Simulation summary

When Pt on Si's site next to S on Si's site in diamond cubic Si (Fd-3m) (charge 0, spin 1, about C3v symmetry, nucleus: Si with 4 Si at 2.36 Å, 7.7 Å from the atom with the most spin, mean of 6 alike) is calculated with DD-PBE0 on HSE06 geometries (remark: the ground state is unsure; sensitive to the k-mesh; rough, as it's sensitive to the k-mesh; the isotropic part lacks core polarization), the ²⁹Si Fermi contact term is -3.17 MHz and the ²⁹Si anisotropic hyperfine parameter b (with A∥ = a + 2b) is -0.86 MHz.